First-principles data

orthorhombic magnesium orthosilicate (Cmc21), Cr-on-Mg substitution (Cr_Mg) (4-fold site), 1 in 12 | r2SCAN+rVV10 | total spin moment ms of the cell: 4 μ_B | maximum local spin moment: 3.226 μ_B
antimonselite (antimony selenide), Ti-on-Sb substitution (Ti_Sb) (3-fold site), 1 in 16 | r2SCAN+D3(BJ) | total spin moment ms of the cell: 1 μ_B | maximum local spin moment: 0.866 μ_B
Al8PAs5Sb2 (Pm), neutral Sb vacancy (site 2 of 2), 64-atom cell | r2SCAN+D3(BJ) | total spin moment ms of the cell: 1 μ_B | maximum local spin moment: 0.211 μ_B
B1 lead telluride, Ta-on-Pb substitution (Ta_Pb), 1 in 16 | PBEsol+SOC (remark: doubtful: the moment doesn't fit the electron count, so bands are partly filled on this k-mesh) | total spin moment ms of the cell: 1.63 μ_B | maximum local spin moment: 1.041 μ_B | maximum magnitude of the site-projected orbital moment: 0.490 μ_B